compound; symmetry; case; theory; remark; result
La₂PdAl₆; -; film, in (10-10) orientation,, roughly 10 angstroms thick, using the ordered phase's crystallographic axes, outermost aluminum atoms replaced by indium; vdW-DF-cx; -; N(E) within ~0.2 eV of EF 0.485 states/eV per atom
Ti4WRu3; P4/mmm; (110) surface, 10.8 Å film; DFT (PBEsol); -; N(E) within ~0.2 eV of EF 0.880 states/eV per atom
TiIr₄Al₅; P4/mmm; -; DFT (PBEsol); -; "N(E) within ~0.2 eV of EF 0.276 states/eV per atom; polycrystalline shear modulus in the Voigt-Reuss-Hill approximation 111.8 GPa; Hill-averaged Young's modulus 282.6 GPa; C11 383.8 GPa; C12 111.7 GPa; C13 149.2 GPa"
LaPt₂B₂C; I4/mmm; -; DFT (r2SCAN); -; N(E) within ~0.2 eV of EF 0.338 states/eV per atom
Zr₂Sn(100) surface; I4/mmm; 9.3 Å thick film; DFT (PBEsol); -; N(E) within ~0.2 eV of EF 1.241 states/eV per atom
Ti₅WCo₄(110) surface; P4/mmm; 4.3 Å thick film; DFT (PBEsol); doubtful; N(E) within ~0.2 eV of EF 1.005 states/eV per atom
LaPt3Al2; Cmcm; (110) surface, 6.3 Å film; rev-vdW-DF2; -; N(E) within ~0.2 eV of EF 0.589 states/eV per atom
Sc₃Se₂S₂(110) surface; C2/m; 3.5 Å thick film; WC; doubtful: a missing or small moment may come from starting with too little spin, or none; N(E) within ~0.2 eV of EF 0.859 states/eV per atom